Q: What does HSE06 fit to orders give for CaCuO2 (P4/mmm) (transition: Néel)?
A: The mean-field Néel temperature by the fit to orders in HSE06 is 780 K, the Curie-Weiss temperature by the fit to orders in HSE06 is -906 K, the magnon bandwidth by the fit to orders in HSE06 is 403 meV and the magnon speed by the fit to orders in HSE06 is 166.0 km/s.

Q: What does HSE06 fit to orders give for Mn6TeO12 (R-3) (transition: Néel)?
A: The mean-field Néel temperature by the fit to orders in HSE06 is 121 K, the Curie-Weiss temperature by the fit to orders in HSE06 is -83 K, the magnon bandwidth by the fit to orders in HSE06 is 15 meV and the magnon speed by the fit to orders in HSE06 is 3.5 km/s.